reaction Ru(dmpd)2* → Ru(CH3C(CH)CHC(CH2)CH3)(dmpd)* + H* on Ru(0001) precovered with 10.1 H per nm², 1.59 nm² cell, dmpd: 2,4-dimethylpentadienyl by r²SCAN+rVV10//rev-vdW-DF2 (remark: the same calculation in rev-vdW-DF2 missed its lab check on clean surfaces' barriers; the search may have missed a lower arrangement of the layer; any barrier to entering the layer is left out) → energy of the transition state relative to the gas-phase reactant -1.24 eV
IrCl₃* → IrCl₂* + Cl* on Ir(111) already carrying 15.5 × 10¹⁴ Zn adatoms/cm², supercell area of 1.03 nm² by rev-vdW-DF2 (remark: this method missed its lab check on clean surfaces' barriers) → energy of the transition state relative to the gas-phase reactant -3.61 eV, energy of the transition state less that on the clean surface, both relative to the gas 0.73 eV
the reaction Si2Cl6* → 2 SiCl3* on Si-terminated NbSi2(10-12) precovered with 16.9 Nb per nm², 1.53 nm² cell by rev-vdW-DF2 (remark: this method missed its lab check on clean surfaces' barriers; the surface itself rearranges; the layer rearranges into a lower form than its reference; the layer is metastable; only an estimate, as no saddle converged; a reactant or product has no intact minimum) → energy of the transition state relative to the gas-phase reactant -1.91 eV
reaction AlH3(N(CH3)3)* → AlH3* + N(CH3)3* on Al-terminated θ-CuAl2(001) precovered with 21.9 Cu per nm², supercell area of 1.46 nm² by optB88-vdW//rev-vdW-DF2 (remark: the same calculation in rev-vdW-DF2 missed its lab check on clean surfaces' barriers; the layer has a lower arrangement that the search missed; the surface itself rearranges; counts from the reactant's rearranged layer; the layer is metastable) → energy of the transition state relative to the gas-phase reactant -1.71 eV, energy of the transition state less that on the clean surface, both relative to the gas -0.79 eV
loss of one H atom from adsorbed (CH₃)₂NNH₂ to the Rh(111) surface, leaving CH₃N(CH₂)NH₂* and H*, at a CO precoverage of 9.9 per nm², supercell area of 1.01 nm² by rev-vdW-DF2 (remark: this method missed its lab check on clean surfaces' barriers; the layer rearranges into a higher form than its reference, and a lower one may exist; any barrier to entering the layer is left out) → energy of the transition state relative to the gas-phase reactant -1.01 eV
reaction Mo((CH3)3CN)2(N(CH3)2)2* → Mo((CH3)3CN)(N(CH3)2)2* + (CH3)3CN* on Mo(321) precovered with 3.0 N(CH3)2 per nm², supercell area of 1.67 nm² by r²SCAN+rVV10//rev-vdW-DF2 (remark: the same calculation in rev-vdW-DF2 missed its lab check on clean surfaces' barriers; the saddle has no imaginary mode on a rigid slab; any barrier to entering the layer is left out) → energy of the transition state relative to the gas-phase reactant -0.05 eV
the reaction HF* → F* + H* on Si-terminated MnP-type RhSi(011) (axes b < a < c) precovered with 17.7 F per nm², 1.58 nm² cell by optB88-vdW//rev-vdW-DF2 (remark: the same calculation in rev-vdW-DF2 missed its lab check on clean surfaces' barriers; the layer has a lower arrangement that the search missed; the surface itself rearranges; the layer rearranges into a lower form than its reference; may include a further rebuilding of the surface; only an estimate, as no saddle converged; a reactant or product has no intact minimum) → energy of the transition state relative to the gas-phase reactant 0.93 eV
the reaction CO2* → CO* + O* on Al/Co-terminated CoAl(110) precovered with 6.6 CO per nm², 0.91 nm² cell by r²SCAN+rVV10//rev-vdW-DF2 (remark: the same calculation in rev-vdW-DF2 missed its lab check on clean surfaces' barriers; the layer rearranges into a higher form than its reference, and a lower one may exist; any barrier to entering the layer is left out; the slab's lower magnetic state isn't used) → energy of the transition state relative to the gas-phase reactant -0.65 eV